crystal, case, method, remark, result
Cl-terminated Si(111), "reaction GeCl2(g) + Cl* → GeCl3* (insertion in a surface bond) at a surface Si atom, 1.15 nm² cell", transition-state theory on HSE06-D3(BJ)//r²SCAN+rVV10 with a ωB97M-V cluster correction, not checked against measurements, "log10 of the rate constant of crossing the barrier in s⁻¹ (from the adsorbed state, 800 °C) 3.1; log10 of the rate constant of crossing the barrier in s⁻¹ (from the adsorbed state, 1000 °C) 4.4"
hydroxylated monoclinic ZrO₂(1̄11) surface with a bridging OH density of 4.5 nm⁻², "reaction O-H* + O-Hf(NEtMe)3* → (O)2Hf(NEtMe)2* + HNEtMe (later ligand exchange; following O-H* + Hf(NEtMe)4 → O-Hf(NEtMe)3* + HNEtMe; the grafted Hf is bonded to two O of the surface), 1.33 nm² cell", transition-state theory on rev-vdW-DF2//r²SCAN+rVV10, r2SCAN+rVV10 missed its lab check on barriers; the products lie above the transition state, log10 of the rate constant of crossing the barrier in s⁻¹ (100 °C) 1.0; log10 of the rate constant of crossing the barrier in s⁻¹ (200 °C) 3.6; log10 of the rate constant of crossing the barrier in s⁻¹ (300 °C) 5.3; log10 of the rate constant of crossing the barrier in s⁻¹ (400 °C) 6.5
Cu(100) with 1.0 I per nm² on its terrace, "etch step *Cu + *I → CuI(g) (the Cu is an adatom, and takes I from the terrace), 1.01 nm² cell", transition-state theory on r²SCAN+rVV10, not checked against measurements; a higher saddle may lie on the way; the products lie above the transition state, log10 of the rate constant of crossing the barrier in s⁻¹ (25 °C) 8.8; log10 of the rate constant of crossing the barrier in s⁻¹ (250 °C) 10.2; log10 of the rate constant of crossing the barrier in s⁻¹ (600 °C) 11.0
amorphous form of AlOF, "ligand transfer F* + AlCl(CH3)2 → CH3* + AlFCl(CH3), which hands CH3 to a top Al atom (originally bonded to 4 F and 2 O), 1.39 nm² cell", transition-state theory on RPBE//r²SCAN+rVV10, r2SCAN+rVV10 missed its lab check on barriers; a higher saddle may lie on the way; a lower path may exist; one site of one small amorphous model; other bonds change too; the barrier may be largely the molecule's release from another site; the products lie above the transition state; the starting site has a lower form, "log10 of the rate constant of crossing the barrier in s⁻¹ (from the adsorbed state, 150 °C) -24.8; log10 of the rate constant of crossing the barrier in s⁻¹ (from the adsorbed state, 250 °C) -17.8; log10 of the rate constant of crossing the barrier in s⁻¹ (from the adsorbed state, 350 °C) -13.1"